DFT results

Compound & Case & Functional & Remark & Ground-state QTAIM charge of Cl [e] & Final-state partial charge on Cl from Bader analysis, including the charge of the core hole [e] & Bader electrons gained by the adsorbate upon core-hole creation (overestimates the charge transfer) & max–min spread in initial-state Cl 2p3/2 chemical shifts among like atoms [eV] \\
\hline
(101) surface of α-cristobalite SiO$_2$ with a single-silanol density of 4.9 nm⁻² & Cl atom (in Cl4Ta; bonded to Ta; accepting an H bond from O; one of 3 alike) of the adsorbed product of the step O-H* + TaCl5 → O-TaCl4* + HCl, adsorbed at a surface density of 0.61 × 10¹⁴ per cm² & r2SCAN on r2SCAN+rVV10 geometries & the product may have lower forms & -0.57 & 0.07 & 0.14 & 0.45 \\